Computed values

DFT (r2SCAN) run on silicon carbide (SiC) (space group P6₃mc), C_i at the C-terminated core of the 90° Shockley partial of a basal-plane dislocation, 4H polytype, Burgers vector 1/3⟨1-100⟩, line along ⟨11-20⟩, glide plane (0001), core structure: glide set, with the double-period reconstruction, one defect per 12.3 Å of line finished: distance of its best site from the core's centre (charge 0) = 0.4 Å, excess Voronoi volume of its best site in the clean core (charge 0) = -0.2 %
DFT (PBEsol) run on copper (Cu) (space group Fm3̄m), Cu on an interstitial site at the 90° (edge) 1/2⟨110⟩ dislocation, 1/2⟨110⟩(111) slip system, dislocation line along ⟨112⟩, one defect every 8.7 Å along the dislocation finished: distance of its best site from the core's centre = 3.8 Å, excess Voronoi volume of its best site in the clean core = 2.6 %
DFT (r2SCAN) run on Si (space group Fd-3m), Si vacancy at the perfect screw dislocation, Burgers vector 1/2⟨110⟩, line along ⟨110⟩, core structure: glide set, reconstructed with a double period, one defect per 15.4 Å of line finished: distance of its best site from the core's centre (charge 0) = 2.8 Å, excess Voronoi volume of its best site in the clean core (charge 0) = 4.8 %
DFT (PBEsol) run on rhodium (Rh) (space group Fm3̄m), Rh interstitial at the 60° 1/2⟨110⟩ dislocation, 1/2⟨110⟩(111) slip system, dislocation line along ⟨110⟩, one defect every 8.0 Å along the dislocation finished: distance of its best site from the core's centre = 2.4 Å, excess Voronoi volume of its best site in the clean core = 4.2 %
DFT (r2SCAN) run on germanium (Ge) (space group Fd3̄m), germanium interstitial at the 30° Shockley partial, Burgers vector 1/6⟨112⟩, line along ⟨110⟩, glide plane (111), core structure: glide set, with its core atoms paired along the line, one defect per 16.1 Å of line finished: distance of its best site from the core's centre (charge 0) = 0.6 Å, excess Voronoi volume of its best site in the clean core (charge 0) = 2.2 %
DFT (PBEsol) run on Ru (space group P63/mmc), interstitial Ru at the basal ⟨a⟩ edge dislocation, Burgers vector 1/3⟨11-20⟩, line along ⟨1-100⟩, glide plane (0001), one defect per 9.3 Å of line finished: distance of its best site from the core's centre = 1.7 Å, excess Voronoi volume of its best site in the clean core = 6.8 %
DFT (PBEsol) run on molybdenum (Mo) (space group Im3̄m), Mo on an interstitial site at the 90° (edge) 1/2⟨111⟩ dislocation, 1/2⟨111⟩(110) slip system, dislocation line along ⟨112⟩, one defect every 7.7 Å along the dislocation finished: distance of its best site from the core's centre = 1.7 Å, excess Voronoi volume of its best site in the clean core = 9.6 %
DFT (PBEsol) run on iridium (Ir) (space group Fm3̄m), Ir monovacancy at a 90° (edge) 1/2⟨110⟩ dislocation, 1/2⟨110⟩(111) slip system, dislocation line along ⟨112⟩, one defect every 9.4 Å along the dislocation finished: distance of its best site from the core's centre = 2.9 Å, excess Voronoi volume of its best site in the clean core = -1.8 %
RPBE run on Ni (space group Fm-3m), Ni vacancy at the 1/2⟨110⟩ edge dislocation, Burgers vector 1/2⟨110⟩, line along ⟨112⟩, glide plane (111), one defect per 8.7 Å of line finished: distance of its best site from the core's centre = 3.7 Å, excess Voronoi volume of its best site in the clean core = -2.6 %